At the DFT (LDA) level, the hafnium tin oxide HfSnO<sub>4</sub> (space group #11) shows a mean distance from Sn to its 7 nearest neighbours of 2.137 Å.
According to DFT-PBEsol, the hafnium zirconium tin oxide Hf<sub>2</sub>ZrSnO<sub>8</sub> (space group #1) has a mean distance from Sn to its 7 nearest neighbours of 2.183 Å.
According to DFT-PBE, the hafnium zirconium tin selenide Hf<sub>2</sub>ZrSnSe<sub>8</sub> (space group #1) has a mean distance from Sn to its 7 nearest neighbours of 2.941 Å.